[ωB97M-V//ωB97X-D3(BJ)] gas-phase dissociation InCl2(Me-amd)⁻ → InCl(Me-amd) + Cl⁻, Me-amd: N,N'-dimethylacetamidinato (remark: not checked against measurements): dissociation energy D_0 = 1.56 eV
[ωB97M-V//ωB97X-D3(BJ)] gas-phase dissociation Ru(CO)3(PMe3)⁺ → Ru(CO)2(PMe3) + CO⁺ (remark: not checked against measurements): dissociation energy D_0 = 9.72 eV
[ωB97M-V//ωB97X-D3(BJ)] fragmentation of gaseous GaH(PH3)⁺ to Ga(PH3)⁺ and a neutral H atom (remark: not checked against measurements): dissociation energy D_0 = 0.77 eV
[ωB97M-V//ωB97X-D3(BJ)] gas-phase dissociation NbMe⁻ → Nb + CH3⁻ (remark: not checked against measurements; a ground state's spin is unsure): dissociation energy D_0 = 3.14 eV
[ωB97M-V//ωB97X-D3(BJ)] removal of one neutral oxygen atom from gaseous VO2F⁻ to leave VOF⁻ (remark: not checked against measurements; unsure, as CCSD(T) disagrees): dissociation energy D_0 = 6.54 eV
[ωB97M-V//ωB97X-D3(BJ)] gas-phase dissociation BMe(NMe2)⁺ → B(NMe2) + CH3⁺ (remark: not checked against measurements): dissociation energy D_0 = 7.02 eV
[ωB97M-V//ωB97X-D3(BJ)] gas-phase dissociation PtCp(OH)⁺ → Pt(OH) + Cp⁺ (remark: not checked against measurements): dissociation energy D_0 = 4.26 eV
[ωB97M-V//ωB97X-D3(BJ)] gas-phase dissociation AlMeEt⁻ → AlMe + C2H5⁻ (remark: not checked against measurements): dissociation energy D_0 = 2.74 eV
[ωB97M-V//ωB97X-D3(BJ)] CO neutral loss (W(CO)2(PH3)⁻ → W(CO)(PH3)⁻, gas phase) (remark: not checked against measurements; spin-contaminated): dissociation energy D_0 = 2.75 eV
[ωB97M-V//ωB97X-D3(BJ)] the gas-phase dissociation AlCl(SH)⁺ → Al(SH)⁺ + Cl (remark: not checked against measurements): dissociation energy D_0 = 4.36 eV
[ωB97M-V//ωB97X-D3(BJ)] the gas-phase dissociation NbF5(AsH3)⁻ → NbF5⁻ + AsH3 (remark: not checked against measurements): dissociation energy D_0 = 0.19 eV
[ωB97M-V//ωB97X-D3(BJ)] gas-phase dissociation CF3CHFCF3⁻ (much stretched) → i-C3F7⁻ + H, parent molecule: 1,1,1,2,3,3,3-heptafluoropropane (remark: not checked against measurements): dissociation energy D_0 = 1.89 eV
[ωB97M-V//ωB97X-D3(BJ)] gas-phase dissociation SeCl(OiPr)⁻ → Se(OiPr)⁻ + Cl (remark: not checked against measurements): dissociation energy D_0 = 2.51 eV
[ωB97M-V//ωB97X-D3(BJ)] gas-phase dissociation ZrCpMe⁻ → ZrCp + CH3⁻ (remark: not checked against measurements; a ground state's spin is unsure): dissociation energy D_0 = 3.44 eV
[ωB97M-V//ωB97X-D3(BJ)] the gas-phase dissociation MoF2(NH2)⁻ → MoF(NH2)⁻ + F (remark: not checked against measurements; a ground state's spin is unsure): dissociation energy D_0 = 5.47 eV
[ωB97M-V//ωB97X-D3(BJ)] dissociation of Rh(PF3)2⁺ into Rh(PF3) and PF3⁺ in the gas phase (remark: not checked against measurements): dissociation energy D_0 = 5.19 eV